First-principles data

BiTa2S7 [#2] / r2SCAN+rVV10 / density: 6.03 g/cm³ / decomposition energy ΔE_d (compound minus competing phases): 90 meV/atom / cohesion energy: 4.86 eV per atom